crystal	space group	method	film's extinction coefficient k at 193 nm	film's refractive index n at 193 nm	thickness for an optical density of 3 at 193 nm [nm]
LaOs2B2	Fddd	r2SCAN, with independent particles	1.90	2.10	55